DFT results

r2SCAN + SOC run on ZrS2 (zirconium disulfide) [No. 166], mobile holes (h⁺) (remark: The undoped crystal's own electrons and holes change the coefficient by 10 μV/K or more up to 10¹⁸ per cm³ at 900 K, and the second set's often at heavier doping and lower temperature too. Those values hang on the gap, and on giving electrons and holes the same relaxation time. r2SCAN usually makes a gap too narrow. HSE06 gives these bands a gap of 1.62 eV) finished: thermopower at room temperature for a doping level of 1e+18 cm⁻³ = 593 μV/K, thermopower at room temperature for a doping level of 1e+19 cm⁻³ = 395 μV/K, thermopower at room temperature for a doping level of 1e+20 cm⁻³ = 196 μV/K, thermopower at room temperature for a doping level of 1e+21 cm⁻³ = 51 μV/K